First-principles data

restructured amorphous Si₃N₄ with fluorine and NH, one impact of a neutral 15 eV Ar atom, normal incidence, aimed at a point 0.1 Å from the middle of the widest gap between the top atoms, trajectory passing 0.24 Å from H 1.7 Å below the top and 0.37 Å from N 2.5 Å below the top, slab at 0 K by r2SCAN molecular dynamics (remark: not checked against measurements; one trajectory, not a mean; a learned potential made the glass) -> Ar reflection angle (from the surface normal) 22 °, Ar scattering angle on reflection (0 = undeflected) 158 °
α-cristobalite SiO2(101) with 2.4 OSiMe3 and 2.4 OH per nm², one impact of a neutral 25 eV Ar atom, incident along the normal, aimed at a point 0.1 Å from the highest Si atom, on a line that passes 0.87 Å from H 2.2 Å above the top and 1.28 Å from C 1.2 Å above the top, slab at 0 K by r2SCAN molecular dynamics (remark: not checked against measurements; one trajectory, not a mean) -> Ar reflection angle (from the surface normal) 39 °, Ar scattering angle on reflection (0 = undeflected) 141 °, exit angle of the CH3 ejected from the front (from the normal) 33 degrees